Computed values

N on O's site near the interface of amorphous HfO2 on amorphous InGa3Zn2O8 (1.5 Å into the amorphous InGa3Zn2O8 from interface 1, at a site bonded to 2 Ga + 1 Hf) was studied in TASK (remark: one site in one model; includes a wider rearrangement of the stack; not converged with the cell's size; its depth differs with its charge; the same calculation in HSE06 missed its lab check), where its thermodynamic transition level ε(+5/+4) relative to the valence band maximum of amorphous InGa3Zn2O8 equals 1.40 eV.
Within TASK, C-on-O substitutional defect near the amorphous Al2O3/amorphous InGa3Zn2O8 heterointerface (1.0 Å into the amorphous InGa3Zn2O8 from interface 1) (remark: one site in one model; a metastable level in HSE06; the glass itself may hold the carrier; includes a wider rearrangement of the stack; the same calculation in HSE06 missed its lab check) is found to have a thermodynamic transition level ε(+3/+2) relative to the valence band maximum of amorphous InGa3Zn2O8 of 1.95 eV, a thermodynamic transition level ε(+2/+1) relative to the valence band maximum of amorphous InGa3Zn2O8 of 1.79 eV, a thermodynamic transition level ε(+1/0) relative to the valence band maximum of amorphous InGa3Zn2O8 of 2.09 eV and a thermodynamic transition level ε(0/-1) relative to the valence band maximum of amorphous InGa3Zn2O8 of 2.33 eV.